amorphous gallium-zinc oxide (2:1 Ga:Zn), Ga atom (bonded to 4 O; 3.91 Å from the defect) at an O vacancy (charge 0; the missing O was bonded to 3 Ga; nearest metals Ga at 1.3 Å, Ga at 1.8 Å, Ga at 2.9 Å, Zn at 3.4 Å and Ga at 3.5 Å)
functional: LAK on r²SCAN geometries
remark: such values missed their lab check; a learned potential made the glass; includes a lasting rearrangement of the glass; the sign means little, as η is near 1
quadrupole coupling C_Q of ⁷¹Ga: 9.9 MHz

a-In–Ga–Zn–O with cation ratio In:Ga:Zn = 5:1:6, metal with a share of the trapped electrons at interstitial H (charge -1; with two electrons trapped on metals)
functional: HSE06 ΔSCF on r²SCAN geometries
remark: not checked against measurements; a learned potential made the glass; most sites may ionize in a larger cell; some sites aren't minima in HSE06; most sites include a lasting rearrangement of the glass; most sites are probably less stable than at charge +1
scatter (1σ) of the core-level In 3d binding-energy shift (over 34 sites where that is In): 0.21 eV
scatter (1σ) of the core-level Zn 2p binding-energy shift (over 12 sites where that is Zn): 0.26 eV

aqueous cleavage of the Si-O bond of Si(OH)3-OGe(OH)3 (a cluster model of SiGe's oxide) by OH⁻ with N(CH3)4⁺, 3 further explicit waters, etchant at 1 mol/L, its parts already together, associative path
functional: r²SCAN-D4/SMD//B3LYP-D4
remark: this method missed its lab check
Gibbs energy of the reactant complex relative to the separated reactants (25 °C): -37.2 kJ/mol
Gibbs energy of the first transition state relative to the separated reactants (Si-O forms and H transfer, 25 °C): 8.1 kJ/mol
Gibbs energy of the intermediate relative to the separated reactants (adduct, 25 °C): -8.3 kJ/mol
Gibbs energy of the second transition state relative to the separated reactants (Si-O breaks, 25 °C): 7.9 kJ/mol
Gibbs energy of the product complex relative to the separated reactants (25 °C): -26.5 kJ/mol

polar o-HfO2 co-doped on the cation sublattice with Al (12.5%) and Mo (6.25%), stress-free, one quasi-random Hf26Al4Mo2O64 cell
functional: r²SCAN+rVV10
effective coordination number of Al: 5.0
mean bond length of Al: 1.920 Å
effective coordination number of Hf: 6.4
mean bond length of Hf: 2.114 Å
effective coordination number of Mo: 4.8
mean bond length of Mo: 1.863 Å